Calculated properties

compound & symmetry & system & functional & remark & result \\
\hline
m-Hf0.5Zr0.5O2 (001) slab in vacuum (P21/c, 6 cation layers) & - & alternating Hf/Zr planes, (1×2) surface cell, no adsorbates & r2SCAN on r2SCAN+rVV10 geometries & not checked against measurements & surface energy (mean of both faces) 1.59 J/m²; energy relative to the bulk monoclinic (P21/c) phase 439.2 meV per cation; energy of the crystal that it was cut from relative to the bulk monoclinic (P21/c) phase 0.3 meV per cation; magnitude of the difference between its faces' vacuum levels 0.01 eV \\
IrSi(1 1 0) surface & Pnma, orthorhombic & outer planes as cut: Si/Ir2/Si/Si at depths of 0.0/0.5/1.0/1.4 Å, axes: 5.6 × 3.3 × 6.3 Å & r2SCAN+rVV10//rev-vdW-DF2 & not checked against measurements & surface energy 2.54 J/m² \\
a free-standing (010) film of 6 cation layers cut from polar orthorhombic (Pca21) HfO2 & - & polar axis c, with 2 × (O added as a peroxide) on each face per 26 Å² cell & PBEsol on r2SCAN+rVV10 geometries & not checked against measurements & surface energy (mean of both faces, relative to the crystal and free O2 at 0 K) 1.97 J/m²; energy relative to the bulk monoclinic (P21/c) phase and free O2 at 0 K 598.2 meV per cation; energy of the crystal that it was cut from relative to the bulk monoclinic (P21/c) phase 60.0 meV per cation; energy change from the bare film (per O added as a peroxide, taking up O2, negative if favorable) 0.041 eV; magnitude of the difference between its faces' vacuum levels 1.16 eV \\
Pca2_1 ZrO2 (011) slab in vacuum (12 cation layers) & - & polar axis: c, supercell: 1×2, negative-to-positive face transfer: 1 O²⁻ per 76 Å² & r2SCAN on r2SCAN+rVV10 geometries & not checked against measurements & surface energy (mean of both faces) 1.56 J/m²; energy relative to the bulk monoclinic (P21/c) phase 356.7 meV per cation; energy of the crystal that it was cut from relative to the bulk monoclinic (P21/c) phase 50.0 meV per cation; vacuum level at the polarization's positive face minus that at its negative face -0.09 eV \\
WAl5(10-11) surface & P6_322, hexagonal & outer planes as cut: Al/Al/Al/Al at depths of 0.0/0.3/0.6/1.0 Å, number 1 by rising energy of 3 such terminations, which differ deeper down & optB88-vdW//rev-vdW-DF2 & not checked against measurements & surface energy (at mid-range chemical potentials) 1.42 J/m² \\
Rh(7 7 5) surface & Fm-3m, cubic & unreconstructed (111) vicinal & r2SCAN+rVV10 on rescaled PBEsol geometries & not checked against measurements; run without spin, though a magnetic state lies lower & surface energy 2.79 J/m² \\
NiAl & Pm-3m & (100) surface, outer planes as cut: Ni/Al/Ni/Al at depths of 0.0/1.4/2.9/4.3 Å & rev-vdW-DF2 & not checked against measurements & surface energy (at mid-range chemical potentials) 2.80 J/m²; surface energy (Al-poor limit) 2.55 J/m²; surface energy (Al-rich limit) 3.05 J/m² \\
(001)-oriented freestanding β-Ga2O3 (C2/m) film 6 cation layers thick & - & 2×1 slab with HCl adsorbed on both sides, 2 per 37 Å² on each, indexed to a 12.2 × 3.0 × 5.8 Å cell & r2SCAN+rVV10 & not checked against measurements & surface energy (mean of both faces, relative to the crystal and free HCl at 0 K) -0.35 J/m²; energy relative to the bulk β (C2/m) phase and free HCl at 0 K -67.8 meV per cation; energy change from the bare film (per HCl taken up, negative if favorable) -2.580 eV \\